With HSE06+rVV10 on r²SCAN+rVV10 geometries, we obtain for one Sb atom on free-standing monolayer 1H-MoTe2 with O in place of one Te of the upper face (where it lands from above, in a periodic sheet of 63 atoms) an E$_{HOMO}$ − E$_{vac}$ (atom side) of -5.38 eV and a LUMO level, with the atom-side vacuum level as zero of -3.92 eV.

With r²SCAN+rVV10//rev-vdW-DF2, we obtain for atomic N adsorbed on Ir(211) precovered with 11.0 F per nm² (1.09 nm² cell) (remark: the same calculation in rev-vdW-DF2 missed its lab check on clean surfaces; the layer rearranges into a higher form than its reference, and a lower one may exist) an E$_{f}$ (vs. NH$_{3}$(g), H$_{2}$(g)) of 1.70 eV and a weakening of adsorption relative to the clean surface (positive if weaker) of 1.47 eV.

With GGA-PBEsol, we obtain for the (10-11) symmetric tilt boundary about the [1-210] axis in hexagonal close-packed Zr (remark: not checked against measurements) a W$_{sep}$ (work of separation) of 3.40 J/m².

With ωB97M-V//PBE0-D3(BJ), we obtain for the gas-phase reaction BCl(OiPr)2 → B(OiPr)2 + Cl (remark: not checked against measurements) a DH_298 (bond dissociation enthalpy) of 524.4 kJ mol⁻¹, a reaction Gibbs free energy at 298 K and 1 bar of 482 kJ mol⁻¹, a reaction Gibbs free energy at 500 K and 1 bar of 452 kJ mol⁻¹ and a reaction Gibbs free energy at 700 K and 1 bar of 422 kJ mol⁻¹.

With DFT-LDA, we obtain for rutile-structured TiO$_{2}$ with Ti-site Si substitution (1 in 8 f.u.) (film orientation: (001), biaxial strain: +2%, SG: C2, axes: ideal rutile cell, a ≤ b) (remark: the same calculation in PBEsol on the r2SCAN+rVV10 structure missed its lab check) an a-axis high-frequency permittivity ε$_{∞}$ of 6.49, an ion-clamped dielectric constant along b of 6.49 and an ε$_{∞}$ along c of 8.05.

Calculations on the gas-phase dissociative ionization e⁻ + TeH(NMe2) → TeH + NMe2⁺ + 2 e⁻ with CCSD(T)//ωB97X-D3(BJ) (remark: not checked against measurements; a ground state's spin is unsure; the ion is taken intact, though it has a lower isomer) yield a thermodynamic threshold energy at 0 K of 10.64 eV.

Calculations on the point defect W$_\text{Pb}$ in O$_{6}$Pb$_{2}$TiZr in R3m, rhombohedral (Wyckoff 3a site, 9-fold coordinated by O, mean neighbour distance 2.77 Å) with r²SCAN with HSE06 band edges (remark: spin-orbit coupling matters here, and is left out; less sure for a partly filled d or f shell; the carriers may be the host's own; a charge may not be stable; the host's gap is unsure) yield a charge-state transition level (4−/2−) referenced to the VBM of 3.36 eV and a charge-state transition level (4−/2−) under the CBM of 0.52 eV.

With HSE06 (relaxed in HSE06), we obtain for a single O$_{2}$ molecule in an interstitial position in amorphous 1:1 In-Zn oxide (remark: a learned potential made the glass; not checked against measurements, and a related check on crystals missed; the sites that gave a value needn't be typical) a standard deviation over sites beside voids of the effective correlation energy U of 0.41 eV.

Calculations on SiH$_{4}$(ads) → SiH$_{3}$(ads) + H(ads) on the Mo(111) surface with harmonic transition-state theory on rev-vdW-DF2 (remark: this method missed its lab check on barriers; it probably has a faster way to split; no saddle was found on the path) yield a log10 k$_{b}$ (s⁻¹ per site, unit coverages) at 300 °C of -1.7 and a reactive sticking coefficient at 300 °C (log10) of 0.0.

Calculations on CH3N(C)CH2CN(CH)CH3 adsorbed on Ni(111) with r²SCAN+rVV10//rev-vdW-DF2 (remark: the same calculation in rev-vdW-DF2 missed its lab check) yield a formation energy referenced to gas-phase CH$_{4}$, NH$_{3}$ and H$_{2}$ of 7.81 eV.

Calculations on the F$_\text{O}$–Ge$_\text{Al}$ complex in alpha-Al$_{2}$O$_{3}$ in R-3c, rhombohedral (charge 0, atom: Ge with 5 O at 1.97 to 2.34 Å and 1 F at 2.33 Å, part of the defect) with r²SCAN ΔSCF (remark: such values missed their lab check) yield a Ge 2p binding energy minus that of germanium substituting for aluminum in charge state +1 of -2.51 eV, an initial-state term of ΔE$_{B}$(Ge 2p) (reference: Ge on the Al site, defect charge +1) of -2.44 eV and a core-hole screening contribution to the Ge 2p binding-energy shift with respect to substitutional Ge_Al with charge +1 of -0.07 eV.

Calculations on gaseous FeO2 (name: iron dioxide) with ωB97M-V//ωB97X-D3(BJ) (remark: not checked against measurements; a ground state's spin is unsure) yield an EA_vert of 2.48 eV.

Calculations on substitutional N (N_Si) in the off-centre configuration in RhSi in P2$_{1}$3, cubic with r2SCAN meta-GGA yield an Ω$_{rel}$ (supercell size: 216 sites) of 4.1 Å³, a separation between the defect atom and its nearest Si neighbour of 1.72 Å, an off-center displacement of the N defect atom of 1.42 Å and a net atomic charge of the N defect atom from Bader analysis of -1.46 e.

With r²SCAN molecular dynamics, we obtain for one impact of a neutral 8 eV He atom on clean (100) surface of tungsten (incident along the normal, on a line that passes 1.45 Å from W at the top and 1.35 Å from W 1.5 Å below the top, slab at 0 K, at the moment of the greatest force on the projectile) (remark: one trajectory, not a mean) a force on the incident particle of 6.7 eV/Å, a r$_{NN}$(projectile–W) of 1.56 Å, a projectile depth coordinate measured from the host's highest atom (positive into the solid) of -0.46 Å and an E$_{kin}$ of the projectile of 4.80 eV.

With RPBE//PBE0-D3(BJ), we obtain for the gas-phase reaction Al(CH3CH(CH3)O)(C2H5)2 → Al(CH3CH(CH3)O)(C2H5) + C2H5 (remark: not checked against measurements) a reaction enthalpy at 298 K of 267.7 kJ mol⁻¹.

Calculations on the reaction Cl* + SiHCl3 → H* + SiCl4 on Si(100)-(2×1) with Cl-Si-Si-Cl surface dimers (one Cl per dimer atom) (1.18 nm² slab cell, gas phase at 10 Pa) with transition-state theory on ωB97M-V//r²SCAN+rVV10 (remark: r2SCAN+rVV10 missed its lab check on sticking probabilities) yield an Arrhenius activation energy for reaction from the adsorbed state (250 °C) of 2.03 eV, a log10[k(250 °C)/s⁻¹] for the adsorbed precursor state reacting of -8.1, a log10 of the backward rate constant (s⁻¹) at 250 °C of -8.4 and a log10 of the reaction probability per surface collision at 250 °C of -22.1.

Calculations on the polar Pca2₁ phase of HfO$_{2}$ with 3.12 cat.% Ca and compensating vacancies on 1.56% of O sites ((001) thin film, in-plane biaxial strain -1%, one Hf$_{31}$CaO$_{63}$ quasirandom supercell, homogeneous ferroelectric switching along the Pbcm path in which O²⁻ penetrates the cation planes) with r2SCAN meta-GGA (remark: the same calculation in r2SCAN+rVV10 missed its lab check; real films switch at far lower fields) yield an intrinsic coercive field from the maximum slope of the switching path, forward of 21.3 MV/cm and a homogeneous-switching coercive field from the path's steepest slope, backward of 20.6 MV/cm.

Calculations on NiAs-type IrSn (at the r2SCAN equilibrium geometry) with r²SCAN + SOC + Boltzmann transport with a constant mean free path (remark: not checked against measurements) yield an orbital MR (B ⊥ I, Bλ = 100 T nm, three-axis average) of 1.0 %, an orbital MR (B ⊥ I, Bλ = 1000 T nm, three-axis average) of 31 %, an ordinary (orbital) longitudinal magnetoresistance averaged over three axes at a field–mean-free-path product of 100 T nm of 0.32 % and an ordinary (orbital) longitudinal magnetoresistance averaged over three axes at a field–mean-free-path product of 1000 T nm of 8.0 %.

With RPBE on rescaled rev-vdW-DF2 geometries, we obtain for B in place of one Ti atom 4.5 Å below the Ti(0001) surface (remark: the same calculation in rev-vdW-DF2 missed its lab check on pure metals; magnetic, but relaxed without spin) a ΔE$_{sub}$ (B from BH$_{3}$(g) − 3/2 H$_{2}$(g), Ti to Ti(s)) of -0.14 eV.

Calculations on 1/2[1-10](111) slip in AsGa in F-43m, cubic (shuffle set, 2% biaxial compressive strain in the slip plane) with r2SCAN meta-GGA (remark: not checked against measurements) yield an unstable SFE with both in-plane and out-of-plane relaxation of 1210 mJ/m² and a fraction of the full slip at which the generalized stacking fault energy peaks, also relaxed laterally of 0.5.

Calculations on monoclinic P21/c ZrO$_{2}$ with 6.25% cation-site K doping and 4.69% of O sites vacant for charge compensation (fully relaxed Zr$_{30}$K$_{2}$O$_{61}$ supercell, one special quasi-random structure) with r²SCAN+rVV10 yield an average clamped static dielectric constant of 19.3, a lowest principal static dielectric constant at constant strain of 16.0, an intermediate principal clamped static permittivity ε^S of 20.7 and an ε$_{max}$^S (static, largest principal value) of 21.1.

With RPBE, we obtain for the point defect Vac$_\text{Ca}$ in CaSi in Cmcm, orthorhombic (remark: the same calculation in r2SCAN missed its lab check on diffusion in compounds) a defect formation energy (effective), E$_{f}$^eff, for the on-stoichiometry crystal at 300 °C of 1.23 eV.

Calculations on a Pca2_1 HfO$_{2}$ (011) slab in vacuum (8 cation layers) (polar axis: c, positive face: 1 × (O → N) per cell, negative face: 1 × (O → F) per cell, cell area: 37 Å²) with HSE06 on r²SCAN+rVV10 geometries (remark: not checked against measurements; the k-mesh can miss a band edge) yield a bulk-referenced electron affinity (positive polarization face) of 0.99 eV and a χ (bulk CBM, P⁻ surface) of 1.14 eV.

Calculations on Ti on Si's site in HfSiO4 in I41/amd with DD-RSH-CAM (remark: less sure for a partly filled d or f shell; this method missed its lab check) yield a charge-state transition level (−/0) referenced to the VBM of 6.30 eV and a charge-state transition level (−/0) under the CBM of 2.56 eV.